First-principles data

CdS/MgS0.75Te0.25 on InP(001)
functional: HSE06+SOC
conduction band offset (second layer relative to the first layer): 1.380 eV
valence band offset (first layer relative to the second layer): -0.384 eV
calculated bandgap of the first layer: 2.092 eV
calculated bandgap of the second layer: 3.087 eV

CaZr0.5Sn0.5O3/SrZrO3 on KTaO3(001)
functional: a dielectric-dependent hybrid+SOC
remark: this method failed a lab check: barrier for electrons
conduction band offset (second layer relative to the first layer): -0.595 eV

junction between SiGe (Ge fraction 0.71875) and SiGe (Ge fraction 0.5), pseudomorphic on Si<sub>0.5</sub>Ge<sub>0.5</sub>(001)
functional: HSE06+SOC
conduction band offset (second layer relative to the first layer): -0.134 eV
valence band offset (first layer relative to the second layer): 0.232 eV
calculated bandgap of the first layer: 0.870 eV
calculated bandgap of the second layer: 0.968 eV

junction between GaAsSb (Sb fraction 0.9375) and aluminum antimonide, pseudomorphic on InP<sub>0.5625</sub>Sb<sub>0.4375</sub>(001)
functional: HSE06+SOC
conduction band offset (second layer relative to the first layer): 0.666 eV
valence band offset (first layer relative to the second layer): 0.506 eV
calculated bandgap of the first layer: 0.370 eV
calculated bandgap of the second layer: 1.541 eV

β-Al0.75In0.25GaO3/β-Al1.5In0.25Ga0.25O3 on β-Ga2O3(−201)
functional: a dielectric-dependent hybrid+SOC
conduction band offset (second layer relative to the first layer): 0.488 eV
calculated bandgap of the first layer: 5.527 eV
calculated bandgap of the second layer: 6.254 eV

junction between InAlP (In fraction 0.625) and In<sub>0.1875</sub>Ga<sub>0.8125</sub>As<sub>0.3125</sub>P<sub>0.6875</sub>, pseudomorphic on GaAs(001)
functional: HSE06+SOC
conduction band offset (second layer relative to the first layer): -0.076 eV
valence band offset (first layer relative to the second layer): -0.366 eV
calculated bandgap of the first layer: 2.185 eV
calculated bandgap of the second layer: 1.743 eV

junction between AlAsSb (Sb fraction 0.6875) and InGaAs (In fraction 0.4375), pseudomorphic on InP(001)
functional: HSE06+SOC
conduction band offset (second layer relative to the first layer): -0.854 eV
valence band offset (first layer relative to the second layer): 0.158 eV
calculated bandgap of the first layer: 1.324 eV
calculated bandgap of the second layer: 0.627 eV